Q: What does DFT-HSE06 give for an Ir-on-Hf substitution in monoclinic HfO2 (spin state with total moment 0 μB for defect charge -5 and 1 μB for defect charge -6, metastable form of the defect at charge -5) (remark: the same atoms are lower as another defect; an unsure charge correction)?
A: The mass-weighted atomic displacement between the relaxed -5 and -6 charge states is 5.04 amu^½ Å and the max. atomic displacement, -5/-6 is 0.40 Å.